Calculated properties

compound; symmetry; system; method; remark; result
cubic ZnTe; -; magnesium on the zinc site, charge state q = 0; DFT-r2SCAN; -; onsite force constant Φ_ii of the magnesium atom along any direction 5.6 eV/Å²
C; #227; substitutional magnesium dopant, charge state 0, 2 unpaired spins; DFT-HSE06; "rough, as its spin state depends on the k-points; rough, as a distortion around the defect is nearly unstable"; "on-site force constant of Mg along the softest direction 23.1 eV/Å²; Mg self-force constant in the principal direction of intermediate stiffness 23.1 eV/Å²; Mg self-force constant along the stiffest principal axis 31.8 eV/Å²"
zinc-blende AlP; -; magnesium interstitial, charge state +2; DFT-r2SCAN; -; onsite force constant Φ_ii of the magnesium atom along any direction 10.0 eV/Å²